Calculated properties

At the DFT-HSE06 level, a thin (101̄0)-oriented layer of MgCd₂S₃ (slab thickness ca. 10 Å, Miller indices {211} in the underlying cubic lattice, Mn substitution at the outermost Cd positions) shows a largest on-site spin moment of 4.400 Bohr magnetons.
According to optB88-vdW, a neutral missing Mg atom (V(Mg)) in MgSe₂ (Pnnm, orthorhombic) (calculated in a cell of 24 atoms) has a largest on-site spin moment of 0.000 Bohr magnetons.